Computed values

| Crystal | Symmetry | System | Method | Remark | Result |
|---|---|---|---|---|---|
| P21/c monoclinic phase of HfO₂ with Ga dopants at 18.8% of cation sites and charge-neutralizing O vacancies at 4.69% of sites | - | fully relaxed, single Hf₂₆Ga₆O₆₁ SQS | r²SCAN | not checked against measurements | energy relative to the polar Pca21 phase -80.2 meV per formula unit |
| W5Si3 | I4/mcm | interstitial W | r²SCAN | not checked against measurements; its lowest form is W on Si's site plus Si interstitial; a lower path may exist | migration volume (along c) 3.8 Å³; Vineyard attempt frequency (along c) 4.6 THz; magnitude of the saddle's imaginary frequency (along c) 2.6 THz |
| Ge diffusion along the Σ9 (221)[11̄0] STGB in fcc Au | - | - | PBEsol | the same calculation in r2SCAN missed its lab check | energy of the substitutional Ge above the most stable state of Ge there 0.00 eV; energy of the pair of substitutional Ge and a vacancy on Au sites above the most stable state of Ge there 0.45 eV; energy of the Ge interstitial or interstitialcy above the most stable state of Ge there 0.25 eV |
| gas-phase dissociative ionization e⁻ + ZrCl4(SMe2) → ZrCl3(SMe2)⁺ + Cl + 2 e⁻ | - | - | r2SCAN-D4//ωB97X-D3(BJ) | not checked against measurements | thermochemical threshold energy at 0 K 10.81 eV |
| polar orthorhombic (Pca21) ZrO2 with La on 6.25% of the cation sites and compensating vacancies on 1.56% of the O sites, with the dopants filling adjacent cation planes in turn, normal to the polar phase's c axis | - | stress-free, Zr30La2O63 cell, uniform polarization reversal with the polar and spacer layers swapping roles | HSE06 on r2SCAN+rVV10 geometries | not checked against measurements | switching barrier 39.8 meV per formula unit |
| zinc-blende SiGe | F-43m | vacancy of Ge next to interstitial F, an ordered alloy, charge -1, spin 1, about Cs symmetry, nucleus: F with 1 Si at 1.63 Å, part of the defect, 2.84 Å from the atom with the most spin | HSE06 | rough, as it's sensitive to the k-mesh; in a test radical the isotropic part was over 25% off the all-electron value | principal ¹⁹F hyperfine value (smallest in size) 0.69 MHz; principal ¹⁹F hyperfine value (middle in size) 2.70 MHz; principal ¹⁹F hyperfine value (largest in size) -15.8 MHz; core-polarization part of the isotropic ¹⁹F hyperfine coupling -12.9 MHz |
| Ga₂O₃ with an amorphous structure | - | O atom (bonded to 3 Ga; 3.01 Å from the defect) at interstitial H (charge -1; as a hydroxyl; nearest metals Ga at 2.6 Å, Ga at 2.6 Å, Ga at 2.8 Å, Ga at 2.8 Å and Ga at 2.9 Å) | r²SCAN | such values missed their lab check; a learned potential made the glass; metals trap two of the electrons, and in HSE06 such forms are almost never as stable as charge +1 | quadrupole coupling C_Q of ¹⁷O 6.65 MHz; field-gradient asymmetry η 0.37 |
| the gas-phase dissociative electron attachment e⁻ + BMe2(StBu) → BMe(StBu) + CH3⁻ | - | - | B2GP-PLYP-D3(BJ)//ωB97X-D3(BJ) | not checked against measurements | thermochemical threshold energy at 0 K 4.14 eV |
| gas-phase reaction CH3CHCHC(CH3)O → CH3CHCHCO + CH3 | - | - | r2SCAN+rVV10//PBE0-D3(BJ) | - | reaction enthalpy at 298 K 315.2 kJ/mol |
| LaIr2Si2 | I4/mmm | r2SCAN structure | PBEsol + Boltzmann transport with a constant mean free path | the same calculation in r2SCAN missed its lab check; so anisotropic that a polycrystal's value can lie far from the mean | ordinary weak-field Hall coefficient at 295 K (negative if electron-like) (field along a) 3.66 ×10⁻¹⁰ m³/C; ordinary weak-field Hall coefficient at 295 K (negative if electron-like) (field along c) -0.435 ×10⁻¹⁰ m³/C; ordinary weak-field Hall coefficient at 295 K (negative if electron-like) (averaged over directions) 2.29 ×10⁻¹⁰ m³/C |
| amorphous Al₂O₃ with 7.2 OH/nm² | - | reaction [C5H7O2]* + Mo(PhEt)2 → [C5H7O2]Mo(PhEt)* + PhEt (Mo(PhEt)2 = bis(ethylbenzene)molybdenum) at a full inhibitor layer of acetylacetone (enol) (bound by Hacac + OH* → C5H7O2* + H2O; 3.6 per nm²), A = 1.11 nm², P = 10 Pa | transition-state theory on optB88-vdW//r2SCAN+rVV10 | not checked against measurements; crowded by its periodic images; from a constrained structure, not a true saddle; one patch of a glass that a learned potential made; the slab has a lower form; the top may be a constrained point on the way into the layer; the true top may be higher; with estimated vibrations | Arrhenius activation energy of the reaction from the adsorbed state (250 °C) 2.36 eV; log10 of the rate constant of the reaction from the adsorbed state in s⁻¹ (250 °C) -10.5 |
| gaseous (CH3)2CHNHC(CH3)2 | - | - | ωB97M-V//ωB97X-D3(BJ) | not checked against measurements | adiabatic ionization energy 4.79 eV |